| Crystal | Space group | Case | Method | Remark | Result |
|---|---|---|---|---|---|
| LiIn2SbTe2 | I-4m2 | under biaxial strain of -0.75% in the (110) plane | PET-OMAD-S (machine-learned potential) | - | total energy per atom referenced to zero strain 0.456 meV per atom; average in-plane stress (tensile positive) -0.296 GPa |
| BaSrCuO2Se | I4/mmm | +1.5% biaxial strain in the (001) plane | PET-MAD-S 1.6 (machine-learned potential) | - | total energy per atom referenced to zero strain 5.380 meV per atom; average in-plane stress (tensile positive) 2.970 GPa |
| 2H-silicon carbide | - | uniaxial [1-100] strain of +2.4% | r2SCAN meta-GGA | - | total energy per atom referenced to zero strain 9.189 meV per atom; uniaxial stress (+ tensile, − compressive) 11.87 GPa |
| L12 TiCo3 | Pm-3m | +2.4% biaxial strain in the (110) plane, other dimensions held | PET-OMat-S (machine-learned potential) | - | total energy per atom referenced to zero strain 15.99 meV per atom; average in-plane stress (tensile positive) 8.697 GPa |
| Ga2AlP2As | I-4m2 | under biaxial strain of -2.25% in the (001) plane | r2SCAN meta-GGA | - | total energy per atom referenced to zero strain 10.07 meV per atom; average in-plane stress (tensile positive) -3.395 GPa |
| ordered Ba0.5Sr0.5Te | P4/mmm | uniaxial [001] strain of +1% | DFT (PBEsol) | - | total energy per atom referenced to zero strain 0.885 meV per atom; uniaxial stress (+ tensile, − compressive) 0.752 GPa |
| Al4NPAs2 | P-42m | -2% biaxial strain in the (001) plane | PET-MAD-S 1.6 (machine-learned potential) | - | total energy per atom referenced to zero strain 7.250 meV per atom; average in-plane stress (tensile positive) -3.213 GPa |
| bismuth tin oxide Bi12SnO20 | I23 | uniaxial [111] strain of -2.4% | DFT (PBEsol) | - | total energy per atom referenced to zero strain 2.021 meV per atom; uniaxial stress (+ tensile, − compressive) -1.665 GPa |
| Ag2ZnSiS4 | Pmn21 | under biaxial strain of -2% in the (001) plane | DFT (PBEsol) | - | total energy per atom referenced to zero strain 5.796 meV per atom; average in-plane stress (tensile positive) -2.317 GPa |
| bismuth oxide Bi4O7 | P-1 | under biaxial strain of +1.5% in the (100) plane | SevenNet-l3i5 (machine-learned potential) | - | total energy per atom referenced to zero strain 3.282 meV per atom; average in-plane stress (tensile positive) 2.082 GPa |
| Hf2N2Se | P63/mmc | under biaxial strain of -0.75% in the (0001) plane | DFT (PBEsol) | - | total energy per atom referenced to zero strain 1.883 meV per atom; average in-plane stress (tensile positive) -2.782 GPa |
| ordered PbSe0.5Te0.5 | P4/nmm | (001) in-plane biaxial strain of +2.4%, no out-of-plane cell relaxation | SOGGA | doubtful | total energy per atom referenced to zero strain 14.41 meV per atom |
| HfTiVN3 | P3m1 | -0.8% biaxial strain in the (0001) plane | PET-OMat-S (machine-learned potential) | - | total energy per atom referenced to zero strain 1.492 meV per atom; average in-plane stress (tensile positive) -2.924 GPa |
| ordered CdSn0.5Si0.5As2 | I-42m | +3.6% uniaxial deformation along [100], cell otherwise fixed | MACE-MPA-0 (machine-learned potential) | - | total energy per atom referenced to zero strain 6.790 meV per atom; uniaxial stress (+ tensile, − compressive) 2.180 GPa |
| barium gold phosphide Ba2AuP | Fm-3m | under biaxial strain of +1.5% in the (111) plane | PBEsol+D3 | - | total energy per atom referenced to zero strain 3.249 meV per atom; average in-plane stress (tensile positive) 1.191 GPa |
| ZnTe (zinc telluride) | F-43m | +2.4% uniaxial deformation along [001], cell otherwise fixed | r2SCAN meta-GGA | - | total energy per atom referenced to zero strain 3.456 meV per atom; uniaxial stress (+ tensile, − compressive) 1.690 GPa |
| orthorhombic NiGe | Pnma | -1% uniaxial strain along [001] | PET-OMAD-S (machine-learned potential) | - | total energy per atom referenced to zero strain 0.440 meV per atom; uniaxial stress (+ tensile, − compressive) -1.071 GPa |
| Co2AgAl | P3m1 | -1% uniaxial strain along [1-100] | SevenNet-l3i5 (machine-learned potential) | - | total energy per atom referenced to zero strain 0.439 meV per atom; uniaxial stress (+ tensile, − compressive) -1.002 GPa |
| ordered Mg0.75Zn0.25O | Cmmm | (001) in-plane biaxial strain of +3.6%, no out-of-plane cell relaxation | DFT (PBEsol) | - | total energy per atom referenced to zero strain 27.13 meV per atom; average in-plane stress (tensile positive) 12.49 GPa |
| herzenbergite (tin(II) sulfide) | - | under biaxial strain of +3% in the (001) plane | AM05 | - | total energy per atom referenced to zero strain 5.729 meV per atom; average in-plane stress (tensile positive) 1.254 GPa |
| wurtzite zinc(II) sulfide | P63mc | [0001]–[1-100] shear strain: +2.25% | PBEsol+U | - | total energy per atom referenced to zero strain 0.875 meV per atom; τ 0.677 GPa |
| ordered Zr0.5Ti0.5PtSi | P-4m2 | under biaxial strain of -3% in the (001) plane | PET-OMAD-S (machine-learned potential) | - | total energy per atom referenced to zero strain 22.75 meV per atom; average in-plane stress (tensile positive) -7.104 GPa |
| Fe3Si (triiron silicide) | Fm-3m | -3.6% uniaxial deformation along [110], cell otherwise fixed | r²SCAN+rVV10 | doubtful | total energy per atom referenced to zero strain 15.87 meV per atom |
| Cd3Hg2SeTe4 | R3m | -1.6% biaxial strain in the (10-10) plane | r2SCAN meta-GGA | - | total energy per atom referenced to zero strain 3.379 meV per atom; average in-plane stress (tensile positive) -0.996 GPa |
| Si2CGe | Pmm2 | uniaxial [010] strain of -1.5% | PET-MAD-S 1.6 (machine-learned potential) | - | total energy per atom referenced to zero strain 1.818 meV per atom; uniaxial stress (+ tensile, − compressive) -2.501 GPa |
| MgCN2 | R-3m | +0.5% biaxial strain in the (11-20) plane | SevenNet-0 (machine-learned potential) | - | total energy per atom referenced to zero strain 0.429 meV per atom; average in-plane stress (tensile positive) 1.222 GPa |
| 3C-elemental silver | - | under biaxial strain of +1.5% in the (111) plane | EAM (force field) | - | total energy per atom referenced to zero strain 4.382 meV per atom; average in-plane stress (tensile positive) 2.621 GPa |
| intermetallic Ir2PtNi | I-4m2 | under biaxial strain of -0.75% in the (001) plane | PET-OMat-S (machine-learned potential) | - | total energy per atom referenced to zero strain 2.073 meV per atom; average in-plane stress (tensile positive) -3.246 GPa |
| ordered CuAlSe0.5S0.5Te | C2 | uniaxial [010] strain of -1.5% | DFT (PBEsol) | - | total energy per atom referenced to zero strain 0.755 meV per atom; uniaxial stress (+ tensile, − compressive) -0.688 GPa |
| intermetallic TaRhNi4 | F-43m | under biaxial strain of +1.5% in the (001) plane | SevenNet-0 (machine-learned potential) | - | total energy per atom referenced to zero strain 3.755 meV per atom; average in-plane stress (tensile positive) 3.240 GPa |
| NaCl-type strontia | - | [001]–[110] shear strain: +2.4% | r2SCAN meta-GGA | - | total energy per atom referenced to zero strain 1.768 meV per atom; τ 1.332 GPa |
| KMgPCl6 | P312 | (10-10) in-plane biaxial strain of +3.6%, no out-of-plane cell relaxation | r2SCAN meta-GGA | - | total energy per atom referenced to zero strain 6.901 meV per atom; average in-plane stress (tensile positive) 0.962 GPa |